MnKCl4 [No. 41] | r²SCAN+U (remark: the magnetic order is undecided) | net moment 0.7 μB per atom
AlReSi [No. 129] | r²SCAN | net moment 0.0 μB per atom